Simulation summary

When a carbon–scandium defect pair (C_{i}–Sc_{Si}) in 4H-SiC in P6_3mc (on the quasi-cubic site of Si, net spin 0 μB at charge +1 and 1 μB at charge 0) is calculated with hybrid DFT (HSE06) (remark: such barriers missed their lab check, and real ones can be far lower), the nonradiative electron capture barrier in the Marcus approximation, charge state +1 before capture is 0.24 eV and the Marcus barrier for hole capture in charge state 0 is 0.26 eV.
When mercury at the germanium position (HgGe) in rutile GeO2 (net spin 2 μB at charge 0 and 1 μB at charge -1) is calculated with DD-r2SCAN (remark: such barriers missed their lab check, and real ones can be far lower), the nonradiative electron capture barrier in the Marcus approximation, charge state 0 before capture is 1.05 eV, the classical hole capture barrier at charge -1 from the configuration coordinate diagram is 0.62 eV and the Marcus barrier for hole capture in charge state -1 is 0.49 eV.
When a fluorine–selenium defect pair (F_{i}–Se_{Si}) in diamond cubic Si in Fd-3m (net spin 0 μB at charge +1 and 1 μB at charge 0) is calculated with DD-r2SCAN (remark: it has rearranged away from the named sites; other motions may carry the capture; such barriers missed their lab check, and real ones can be far lower), the nonradiative electron capture barrier in the Marcus approximation, charge state +1 before capture is 0.13 eV.
We ran HISS on nitrogen in an interstitial position (N_{i}) in ZrHfO4 in Pc (net spin 1 μB at charge +2 and 0 μB at charge +1, in a metastable form at charge +1) (remark: such barriers missed their lab check, and real ones can be far lower) and found that its nonradiative electron capture barrier in the Marcus approximation, charge state +2 before capture is 0.93 eV.
We ran HISS on nitrogen in an interstitial position (N_{i}) in cubic GaAs (net spin 1 μB at charge 0 and 0 μB at charge -1) (remark: other motions may carry the capture; such barriers missed their lab check, and real ones can be far lower) and found that its Marcus barrier for hole capture in charge state -1 is 0.28 eV.
We ran DD-r2SCAN on a vacancy–nitrogen defect pair (VGa–NO) in beta-Ga2O3 (on the Ga site with 4 O neighbours at a mean 1.84 Å and the O site with 3 Ga neighbours at a mean 1.87 Å, net spin 0 μB at charge +2 and 1 μB at charge +1) (remark: one charge is never the lowest (negative U); the same atoms are lower as another defect; it has rearranged away from the named sites; such barriers missed their lab check, and real ones can be far lower) and found that its nonradiative electron capture barrier in the Marcus approximation, charge state +2 before capture is 0.05 eV.
When Cl on O's site in cubic Y2O3 in Ia-3 (net spin 1 μB at charge 0 and 2 μB at charge -1) is calculated with HISS (remark: from an extrapolated curve; such barriers missed their lab check, and real ones can be far lower), the nonradiative electron capture barrier in the Marcus approximation, charge state 0 before capture is 0.11 eV.
We ran hybrid DFT (HSE06) on palladium at the zirconium position (PdZr) in baddeleyite (ZrO2) (net spin 2 μB at charge +2 and 1 μB at charge +1, in a metastable form at charge +1) (remark: the same atoms are lower as another defect; the host also self-traps holes; from an extrapolated curve; such barriers missed their lab check, and real ones can be far lower) and found that its Marcus barrier for hole capture in charge state +1 is 0.07 eV.